First-principles data

Crystal  Space group  System  Functional  Mean outward relaxation of the nearest neighbours around the defect [Å]  Largest atomic shift in the host crystal [Å]
Sn₃Ge₄  P1̄, triclinic  neutral Sn vacancy (site 3 of 3), 28-atom cell  DFT (r2SCAN)  -0.716  2.299
MnCoCa₃O₆  R3̄c, rhombohedral  neutral Co vacancy, 44-atom cell  DFT (r2SCAN)  0.128  0.141
GeSi₄O₁₀  F222, orthorhombic  neutral O vacancy (site 1 of 3), 30-atom cell  hybrid DFT (HSE06)  -0.203  0.313
Sc2GaAlN4  C2/m  neutral Al-on-Sc antisite, 32-atom cell  DFT (r2SCAN)  -0.094  0.104
Cu₄AuSi  C2/m, monoclinic  neutral Cu-on-Au antisite defect, 24-atom cell  DFT (r2SCAN)  -0.066  0.157
YGaI4  C2/m  neutral Y-on-Ga antisite, 36-atom cell  r2SCAN+rVV10  -0.169  0.226
SrGeN₂  P2₁/c, monoclinic  neutral N vacancy (3-fold site), 32-atom cell  hybrid DFT (HSE06)  -0.041  0.304
ZnCu₆Pt  P4/mmm, tetragonal  neutral Zn vacancy, 32-atom cell  DFT (r2SCAN)  -0.031  0.034
Cr₂ZnBaO₈  R3̄, rhombohedral  neutral Cr vacancy, 36-atom cell  hybrid DFT (HSE06)  -0.326  0.491
BiAlO₄  Cmmm, orthorhombic  neutral Al-on-Bi antisite defect, 24-atom cell  DFT (r2SCAN)  -0.147  0.186
Cd₂KRbAs₂  P4mm, tetragonal  neutral K vacancy, 24-atom cell  DFT (r2SCAN)  -0.015  0.121
Sc₆As₂Te₃Se  C2/m, monoclinic  neutral Sc vacancy (next to 2 As, 1 Se and 3 Te), 36-atom cell  DFT (r2SCAN)  0.011  0.070